First-principles data

Within r²SCAN, oxygen at the nitrogen position (O_N) (next to 4 Sc and 2 Y) in Y₂Sc₃InN₆ (No. 10) (1 in 12) is found to have a substitutional energy of -2.74 eV. Tin at the hafnium position (Sn_Hf) in HfZr₂S₆ (No. 148) (1 in 4) was studied in r2SCAN+D3(BJ), where its substitutional energy equals 4.46 eV. Within r2SCAN+rVV10, V substituting for Os in OsCl4 (Cmmm) (1 in 6) is found to have a substitutional energy of -3.89 eV. Lead at the tin position (Pb_Sn) (4-fold site) in La₂Rh₄GaSn₃ (No. 21) (1 in 9) was studied in r2SCAN+SOC (remark: doubtful: it includes the strain energy of another functional's geometry), where its substitutional energy equals 0.82 eV. Gallium at the indium position (Ga_In) (site 2 of 2) in ScIn₂CrO₆ (No. 146) (1 in 8) was studied in r²SCAN, where its substitutional energy equals -0.23 eV. Within LDA, Ag substituting for Sr in SrCa2WN4 (Pmn21) (1 in 4) (remark: doubtful: it includes the strain energy of another functional's geometry) is found to have a substitutional energy of 4.97 eV. Iodine at the tellurium position (I_Te) (next to 2 Hg and 2 Mg) in Mg₂Cd₂HgTe₅ (No. 8) (1 in 15) was studied in PET-OMat-S (machine-learned potential), where its substitutional energy equals -0.08 eV. In substituting for Ga in Ga2Te5 (I4/m) (1 in 8) was studied in r2SCAN+rVV10 (remark: doubtful: it includes the strain energy of another functional's geometry), where its substitutional energy equals 0.00 eV. Tin at the gallium position (Sn_Ga) in Sc₄Pd₂AuGa (No. 166) (1 in 4) was studied in GGA-PBEsol, where its substitutional energy equals -0.02 eV. Within SOGGA, Mo substituting for Ni in 2H-BaNiO3 (P63/mmc) (1 in 6) is found to have a substitutional energy of -3.96 eV. Gallium at the germanium position (Ga_Ge) in Pd₆Cu₂Ge (No. 12) (1 in 4) was studied in PET-OMat-S (machine-learned potential), where its substitutional energy equals -0.36 eV. Cadmium at the magnesium position (Cd_Mg) (site 2 of 2) in Mg₂ZrFeRh₄ (No. 123) (1 in 8) was studied in r2SCAN+rVV10 (remark: doubtful: it includes the strain energy of another functional's geometry), where its substitutional energy equals 0.53 eV.